Calculated properties

a TiSi$_2$ contact to Si(111), with segregated Se was studied in r²SCAN with HSE06 band edges (remark: this method failed its lab check), where its electron barrier height equals 0.43 eV and its hole barrier height equals 0.69 eV.

Within r²SCAN+rVV10, R-3c Cr2O3(01-12) on Fm-3m MnS(100) is found to have a work of separation W$_{sep}$ of 2.00 J/m², a smallest cross-interface atomic separation of 2.08 angstrom and an interface dipole potential of 0.06 eV.